Relaxed structures from a DFT study of the reaction Si3H8* + Cl* → SiH3SiH2SiH2* + HCl* on Ni/Si-terminated NiSi(111) precovered with 6.9 Cl per nm²

They can include metastable forms and reference structures, such as a clean host or a free molecule. Learned potentials proposed many of the starting structures, and made any amorphous part.

A slab (Cl8Ni42Si48), relaxed in rev-vdW-DF2 with the first 51 atoms held:
98
Lattice="12.2077 0 0 -3.6401 9.4845 0 0 0 27.5" pbc="T T F"
Si 10.925 0.632 6
Si 5.643 3.794 6
Si 0.36 6.955 6
Ni 10.224 2.833 6.214
Ni 4.942 5.995 6.214
Ni -0.341 9.156 6.214
Si 5.426 0.475 6.349
Si 0.144 3.637 6.349
Si 7.069 6.798 6.349
Si 1.746 1.488 6.425
Si 8.671 4.65 6.425
Si 3.389 7.811 6.425
Ni 3.874 2.291 6.56
Ni -1.409 5.453 6.56
Ni 5.516 8.614 6.56
Si 8.455 1.331 6.774
Si 3.172 4.492 6.774
Si -2.11 7.654 6.774
Ni 6.365 2.25 7.511
Ni 1.083 5.412 7.511
Ni 8.008 8.573 7.511
Ni -0.119 1.743 7.78
Ni 6.806 4.905 7.78
Ni 1.523 8.066 7.78
Si 9.998 2.662 8.517
Si 4.716 5.824 8.517
Si -0.567 8.985 8.517
Ni 2.372 1.702 8.731
Ni 9.297 4.863 8.731
Ni 4.015 8.025 8.731
Si 6.102 0.357 8.942
Si 4.499 2.505 8.866
Si 0.82 3.518 8.942
Si -0.783 5.667 8.866
Si 7.745 6.68 8.942
Si 6.142 8.828 8.866
Ni 8.229 1.16 9.077
Ni 2.947 4.321 9.077
Ni -2.336 7.483 9.077
Si 0.603 0.2 9.291
Si 7.528 3.361 9.291
Si 2.246 6.522 9.291
Ni 10.721 1.119 10.028
Ni 5.438 4.28 10.028
Ni 0.156 7.441 10.028
Ni 4.236 0.612 10.296
Ni -1.046 3.773 10.296
Ni 5.879 6.934 10.296
Si 2.147 1.531 11.033
Si 9.072 4.692 11.033
Si 3.789 7.854 11.033
Ni 1.441 3.745 11.187
Ni 8.368 6.928 11.228
Ni 6.703 0.587 11.27
Si 8.847 1.389 11.415
Si 5.157 2.398 11.398
Si 3.575 4.527 11.419
Si -1.704 7.702 11.419
Si 6.797 8.729 11.398
Si -0.121 5.556 11.456
Ni 2.038 6.322 11.539
Ni 0.39 0.051 11.586
Ni 7.319 3.208 11.572
Si -0.316 2.248 11.762
Si 6.623 5.407 11.763
Si 1.312 8.534 11.778
Ni 4.441 6.253 12.725
Ni 3.287 2.624 12.834
Ni 9.699 3.106 12.778
Ni 4.941 8.949 12.829
Ni -0.872 9.434 12.752
Ni -1.988 5.785 12.862
Si 1.287 3.527 13.535
Si 6.554 0.242 13.634
Ni 5.774 2.463 13.558
Ni 0.498 5.715 13.639
Si 8.216 6.66 13.569
Ni 7.37 8.812 13.578
Ni -0.48 1.881 13.903
Ni 6.442 5.052 13.919
Si 2.547 6.609 13.872
Ni 1.079 8.255 13.949
Si 7.818 3.183 14.012
Si -2.766 9.448 13.999
Si 9.55 1.097 14.148
Si 4.289 4.246 14.097
Si -1.06 7.415 14.202
Si 4.188 1.013 14.266
Si -1.062 4.149 14.279
Si 5.807 7.304 14.272
Cl 0.66 1.118 15.86
Cl 7.543 4.271 15.912
Cl 3.687 4.368 16.109
Cl 9.094 1.166 16.204
Cl 4.053 0.963 16.337
Cl -1.225 4.145 16.345
Cl 5.463 7.329 16.315
Cl -1.514 7.481 16.264
